DFT results

r2SCAN run on glassy InGaZnO4, O atom (bonded to 1 In and 2 Zn; 3.50 Å from the defect) at an O vacancy (charge +2; the missing O was bonded to 2 In and 1 Zn; nearest metals Zn at 2.0 Å, In at 2.1 Å, In at 2.3 Å, Zn at 2.7 Å and Zn at 3.1 Å) (remark: such values missed their lab check; a learned potential made the glass) finished: C_Q (e²qQ/h) of ¹⁷O = 4.31 MHz, asymmetry parameter of the nuclear quadrupole interaction = 0.26